DFT results

Crystal  Case  Theory  Remark  Result
Fe on Ga's site near the interface of SiO2 on the polar faces of GaN  3.2 Å into the GaN from interface 1, the Ga face, (0001), of GaN against SiO2  HSE06  one site in one model  defect transition level (0/-1) above EV of GaN 2.42 eV
N dangling-bond site backed by two Si with F added, close to the Si₃N₄/polar-GaN interfaces  a-Si₃N₄/GaN(000-1) N-face, interface 2, 1.8 Å into the a-Si₃N₄  r2SCAN  one site in one model; a lower structure may be missing; the passivant doesn't stay bonded at the defect; the defect moves or rebonds away from this site; the same calculation in HSE06 missed its lab check  defect transition level (-1/-2) above EV of GaN 1.30 eV
interstitial H near the HfO₂/GaN(0001) interface  1.2 Å into the GaN from interface 1, the Ga face, (0001), of GaN against HfO2, bonded to 1 N at charge +1, bonded to 1 Ga + 1 Hf at charge -1  TASK  one site in one model; a metastable level in HSE06; includes a wider rearrangement of the stack; the H stays a proton, with its electrons on the stack's own atoms; its depth differs with its charge; the same calculation in HSE06 missed its lab check  defect transition level (0/-1) above EV of GaN 0.50 eV
C_N near the Al₂O₃/GaN(0001) interface  d = 1.5 Å into GaN, interface 1: Ga-polar GaN(0001)/Al₂O₃  r2SCAN  one site in one model; one charge is only metastable; the same calculation in HSE06 missed its lab check  defect transition level (+1/0) above EV of GaN -0.57 eV
a Ga vacancy near the interface of pseudomorphic Al0.25Ga0.75N on GaN(0001)  1.6 Å into the GaN from interface 2, the N face, (000-1), of GaN against Al0.25Ga0.75N, at a site bonded to 4 N  TASK  one site in one model; a metastable level in HSE06; the defect moves or rebonds away from this site; the same calculation in HSE06 missed its lab check  defect transition level (+3/+2) above EV of GaN 0.74 eV
V_Ga near the Al₂SiO₅/(0001)-oriented GaN interface  depth 3.5 Å in GaN, interface 1 = Ga-polar (0001) GaN meeting Al₂SiO₅, 4 N nearest neighbours  TASK  one site in one model; the defect moves or rebonds away from this site; includes a wider rearrangement of the stack; not converged with the cell's size; an unsure charge correction; the same calculation in HSE06 missed its lab check  defect transition level (+4/+3) above EV of GaN 0.26 eV
Al vacancy in the interfacial region of pseudomorphic Al₀.₅Ga₀.₅N on GaN(0001)  Al₀.₅Ga₀.₅N side of interface 2, which is the N-polar (000-1) face of GaN, 3.5 Å in, 4 N nearest neighbours  HSE06  one site in one model; a metastable level; the defect moves or rebonds away from this site; not converged with the cell's size; this method missed its lab check  defect transition level (+3/+2) above EV of GaN 0.92 eV; thermodynamic transition level (+3/+2), energy below the conduction band edge of GaN 2.29 eV; defect transition level (+3/+2) above EV of Al₀.₅Ga₀.₅N 1.34 eV; thermodynamic transition level (+3/+2), energy below the conduction band edge of Al₀.₅Ga₀.₅N 2.81 eV